r²SCAN+rVV10 with HSE06 band edges gives ZrGeO4(001) covered by ScSi(001) (remark: this method failed a lab check: a barrier's change between two metals on one substrate) an n-type SBH of 1.77 eV and a p-type SBH of 4.05 eV.
r2SCAN gives a (0001)-oriented rhombohedral Y3ScO6 surface in R-3, rhombohedral a γ_surf of 1.42 J m-2.
r²SCAN+rVV10 with HSE06 band edges gives Pd(111) on YF3(111) (β-YF3 structure) an n-type SBH of 4.87 eV.
r2SCAN gives hexagonal LaMgGa in P-62m, hexagonal a bulk modulus of 53 GPa.